First-principles data

- rhodium dioxide (RhO2), nanosheet: PBEsol WF 6.89 eV
- TaMoS4, nanosheet: r2SCAN WF 6.10 eV
- GaSbTe3, sheet: r2SCAN WF 5.14 eV
- titanium diselenide (TiSe2), nanosheet: PBEsol WF 5.46 eV
- NbSSe, nanosheet, ε_biax = -3% in plane: AM05 (remark: doubtful) WF 5.53 eV
- MoReS4, nanosheet, ε_biax = +0.8% in plane: PBEsol WF 4.51 eV
- tantalum ditelluride (TaTe2), nanosheet: SCAN WF 4.52 eV
- HfZrTaSe6, nanosheet, ε_biax = +0.75% in plane: PBEsol WF 4.99 eV
- NbMoTe4, nanosheet: PBE WF 4.83 eV
- ZrSnS2Se2, nanosheet: PBEsol (remark: doubtful) WF 5.97 eV
- WHfTe4, sheet, +1% biaxial strain in its plane: HSEsol WF 5.52 eV
- GeSc2Te4, nanosheet: PBEsol+SOC (remark: doubtful: the k-mesh, or the interpolation on it, may be too coarse) WF 4.97 eV